DFT results

Calculations on the calcium magnesium gold silicide CaMgAu2Si2 (P-3m1, no. 164) with vdW-DF-C09 (remark: doubtful: it includes the strain energy of another functional's geometry) yield a formation energy of -0.5 eV/atom. With LDA, we obtain for the Ba-Ag-Au-In compound Ba2AgAuIn (Pmmn, no. 59) (remark: doubtful: it includes the strain energy of another functional's geometry) a formation energy of -0.5 eV/atom. With GGA-PBEsol, we obtain for the indium cadmium gallium fluoride InCdGaF6 (P312, no. 149) a formation energy of -2.2 eV/atom. Calculations on the Ta-Co-Ti compound TaCo6Ti5 (Cmmm, no. 65) with r²SCAN yield a formation energy of -0.4 eV/atom. Calculations on the Mn-Ni-Cu compound Mn5NiCu4 (P3m1, no. 156) with SevenNet-0 (machine-learned potential) (remark: not the ground state) yield a formation energy of 0.2 eV/atom. With vdW-DF3-opt2, we obtain for the Mg-Sc-Rh compound MgSc2Rh (P4/mmm, no. 123) a formation energy of -0.5 eV/atom. With MS2, we obtain for Hg3PbS2Se2 (Cmm2) a formation energy of -0.2 eV/atom. With MACE-MPA-0 (machine-learned potential), we obtain for NbW3S3Se5 (P3m1, no. 156) (remark: doubtful: it includes the strain energy of another functional's geometry) a formation energy of -0.7 eV/atom. With MACE-MPA-0 (machine-learned potential), we obtain for Ba4Fe (Pm-3m) a formation energy of 0.4 eV/atom. With PET-OMat-S (machine-learned potential), we obtain for Ge3Sn4 (P-3m1, no. 164) a formation energy of 0.1 eV/atom. With r²SCAN, we obtain for TiRhCo2 (P4/mmm) (remark: doubtful: a missing or small moment may come from starting with too little spin, or none) a formation energy of -0.3 eV/atom. With PET-MAD-S 1.6 (machine-learned potential), we obtain for Te3As4 (R-3m, no. 166) (remark: doubtful: it includes the strain energy of another functional's geometry) a formation energy of 0.1 eV/atom. Calculations on the Ag-Cu-Sn compound AgCu2Sn4 (R-3m, no. 166) with r2SCAN+SOC yield a formation energy of 0.1 eV/atom. Calculations on the lead mercury telluride Pb3HgTe4 (P4/mmm, no. 123) with BLYP yield a formation energy of -0.3 eV/atom. With r²SCAN, we obtain for the Nb-Pt compound NbPt (Pnma, no. 62) a formation energy of -0.6 eV/atom. With GGA-PBEsol, we obtain for the indium hafnium nitride In2Hf3N4 (P-3m1, no. 164) a formation energy of -0.6 eV/atom. With HSE, we obtain for the niobium molybdenum carbide Nb3MoC4 (I4/mmm, no. 139) a formation energy of -0.5 eV/atom. With N12, we obtain for Pd4Cd3Al (I4/mmm) (remark: doubtful: it relaxed to a cell whose proportions differ from the given one's by over 8%) a formation energy of -0.5 eV/atom. Calculations on the zirconium titanium iron arsenide Zr2Ti2Fe2As3 (P1, no. 1) with SevenNet-l3i5 (machine-learned potential) yield a formation energy of -0.8 eV/atom. Calculations on the Re-Ir-Zn compound Re2Ir3Zn (P4/mmm, no. 123) with LDA yield a formation energy of -0.2 eV/atom. With r²SCAN, we obtain for Cu2ZnGeS2Te2 (C2, no. 5) a formation energy of -0.4 eV/atom. Calculations on the Ba-Bi compound Ba3Bi2 (R-3c, no. 167) with LDA (remark: doubtful: it includes the strain energy of another functional's geometry) yield a formation energy of -0.9 eV/atom. With GGA-PBEsol, we obtain for the ruthenium telluride Ru2Te3 (R-3, no. 148) a formation energy of -0.1 eV/atom. Calculations on Sc4FeZnAlGa (R3m, no. 160) with PET-OMat-S (machine-learned potential) yield a formation energy of -0.4 eV/atom.